1. Ge2Sb4SeTe7 (Cm), sheet, 1 layer: LDA formation energy -0.1 eV/atom
2. TiNbO4 (Cmmm, orthorhombic), (010) face, 10.1 Å thin film: PBE near-Fermi-level density of states (DOS, window half-width ≈ 0.2 eV) 0.560 states/eV per atom
3. MnP-type NiSi (Pnma), Fe substituting for Ni, 25% Fe: PBEsol near-Fermi-level density of states (DOS, window half-width ≈ 0.4 eV) 0.322 states/eV per atom, spin polarization near the Fermi level 4.67 %, net magnetic moment of the simulation cell (spin only) 0.447 Bohr magnetons, maximum site-projected spin moment 0.528 Bohr magnetons
4. SnSiO4 (I4_1md, tetragonal): LDA electron effective mass 0.28 m0
5. Mn2Fe3 (C2/m, monoclinic): MEAM (force field) G_VRH 72.65 GPa, Hill-averaged Young's modulus 188.1 GPa
6. In2PAs (R-3m), Si substituting for As, 14.3% Si: r2SCAN cell length a 3.918 Å, c-axis length 19.71 Å, average distance from the dopant site to its 6 nearest neighbors 2.845 Å, change in cell volume per atom -0.182 %
7. Ti2SiGe (C2/m, monoclinic), (100) face, 4.4 Å thin film: WC (remark: doubtful: it includes the strain energy of another functional's geometry) E_surf 1.1 J/m^2
8. chalcopyrite BeSiAs2: r2SCAN elastic tensor component C44 77.35 GPa, Poisson's ratio (Voigt–Reuss–Hill average) 0.200, longitudinal wave speed cL in a polycrystal 6.440 km s⁻¹, transverse acoustic velocity vT in polycrystalline form 3.944 km s⁻¹, Debye characteristic temperature from elastic data 485.6 K